DFT results

gas-phase dissociative ionization e⁻ + TeMe(vinyl) → TeMe + C2H3⁺ + 2 e⁻ / PBE0-D3(BJ)//ωB97X-D3(BJ) (remark: not checked against measurements) / thermochemical threshold E$_{th}$(0 K): 11.32 eV